Computed values

## CdCl2-type cobalt chloride [R-3m]
r2SCAN+D4, with HSE06's ε∞ results
static dielectric constant κ: 5

## InBr (indium(I) bromide) [Cmcm]
r2SCAN+D4 results
static dielectric constant κ: 50
measured: static permittivity 34.7

## manganocolumbite (manganese niobate)
revPBE+D3 results
remark: D3 may have made this false
static dielectric constant κ: 28
measured: static permittivity 20.9 (ceramic, at 6.8 GHz)

## BaMnO3 (barium manganite) [P63mc]
BLYP results
static dielectric constant κ: 25